InMn<sub>2</sub>Ta (space group #123), ferromagnetic configuration
functional: PBEsol
density of states within about 0.4 eV of the Fermi level: 0.952 states/eV per atom
spin polarisation near the Fermi level: -31.20 %
largest spin moment on one atom: 1.562 μB